Calculated properties

r2SCAN run on C13H15NO2 (P-1) finished: r2SCAN Eg w/o SOC = 3.21 eV
r2SCAN run on Rb2CeCl4F2 (C2/m) finished: r2SCAN Eg w/o SOC = 1.87 eV
r2SCAN run on Li5BSe4 (Pmmn) finished: r2SCAN Eg w/o SOC = 3.11 eV
r2SCAN run on AlZrSbO6 (P4_2nm) finished: r2SCAN Eg w/o SOC = 3.26 eV
r2SCAN run on Cs2AgCl5 (I4mm) finished: r2SCAN Eg w/o SOC = 0.56 eV
r2SCAN run on Bi14WO24 (P1) finished: r2SCAN Eg w/o SOC = 3.15 eV
r2SCAN run on CsHIF (Cm) finished: r2SCAN Eg w/o SOC = 4.85 eV
r2SCAN run on Cs2RbKI4 (P2/m) finished: r2SCAN Eg w/o SOC = 4.53 eV
r2SCAN run on C13H10BF2N3 (Cc) finished: r2SCAN Eg w/o SOC = 1.87 eV
r2SCAN run on Cs2LiCaBr5 (Cmc2_1) finished: r2SCAN Eg w/o SOC = 4.93 eV
r2SCAN run on Ca3Al2P4 (C2/c) finished: r2SCAN Eg w/o SOC = 1.55 eV
r2SCAN run on C18H16N4O2S (P1) finished: r2SCAN Eg w/o SOC = 3.04 eV